Calculated properties

| formula | symmetry | case | theory | remark | result | measured |
|---|---|---|---|---|---|---|
| Pt2Se4Te4TiZr | - | 2D sheet | rSCAN | doubtful | ionization energy 5.03 eV | - |
| (1 0 0) ε-Au3In surface | - | 4.7 Å slab | PBEsol | - | surface energy 0.82 J/m2 | - |
| Ge2O8SiSn | P2, #3 | - | LDA | doubtful | hole mass (harmonic mean over directions) 1.953 m_e | - |
| As3Nb3PTa | P1, #1 | - | PET-MAD-S 1.6 (machine-learned potential) | - | shear modulus (Hill average) 91.22 GPa; Young's modulus (Hill average) 229.8 GPa; highest zone-centre vibration of the computed cell 340.9 cm⁻¹; energy of mixing from Nb4As3P and Ta4As3P in the C2 structure 1.681 meV/atom; Poisson's ratio (Hill average) 0.259; longitudinal speed of sound in a polycrystal 5.689 km/s | - |
| Ba2SnPbO6 | I4/m | - | PBE0@PBE | doubtful: differences from other cells or methods may come from unequal k-meshes, smearings or other settings | theoretical smallest direct gap 1.627 eV | - |
| Al2GaB3N3P3 | P31m | (10-10) surface, 14.3 Å film | PW91 | doubtful: it includes the strain energy of another functional's geometry | surface energy 1.24 J/m2 | - |
| (1 1 0) GeIrMn2 surface | F-43m, #216 | 6.2 Å slab | LDA | doubtful | work function 4.85 eV | - |
| rutile MnF2 | P42/mnm | Cr substituting for Mn, 1 in 8 | PBEsol | - | theoretical widest gap near the Fermi level 0.763 eV; theoretical gap between filled and empty levels 0.672 eV | undoped MnF2 (rutile, P42/mnm): band gap 9.0 eV |
| ordered Al0.5In1.5O3 | R3, #146 | - | LDA | - | static dielectric constant 12.3 | - |
| (0001) Co3Ir surface | P63/mmc, #194 | 6.2 Å slab | PBE | - | surface energy 2.13 J/m2 | - |
| sanmartinite (zinc tungsten oxide) | - | (0 0 1) face, 12.3 Å slab | PBEsol | - | ionization energy 7.68 eV | - |
| SnSb2Te4 | R-3m | sheet, 2 layers | rev-vdW-DF2 | - | theoretical smallest direct gap 0.353 eV | - |